Simulation summary

SiH$_{3}$(NiPr$_{2}$) adsorbed on chlorinated m-HfO$_{2}$(-111) (2.3 nm⁻² terminal Cl, 6.9 nm⁻² bridging Cl), molecular adsorption, coverage 0.76 nm⁻²
functional: RPBE-D3//r2SCAN+rVV10
remark: not checked against measurements
adsorption energy (negative if bound): -0.51 eV

CoSi in P213, free-standing 1.75 nm thick (100) film, 32 atomic layers, both faces Co/Si-terminated and cut 0.87 Å above the next Co/Si layer, with 5.2 F atoms/nm² adsorbed in an ordered layer on the top face, 300 K, current along the less conductive in-plane <100> axis
functional: PBEsol + non-self-consistent spin-orbit coupling on rescaled r2SCAN geometries
remark: not checked against measurements; functionals differ widely on its moments
ballistic conductance per width (Fermi level shifted by -0.2 eV): 4.96 G₀/nm
ballistic conductance per width (Fermi level shifted by -0.1 eV): 4.08 G₀/nm
ballistic conductance per width (Fermi level shifted by +0.1 eV): 3.92 G₀/nm
ballistic conductance per width (Fermi level shifted by +0.2 eV): 3.57 G₀/nm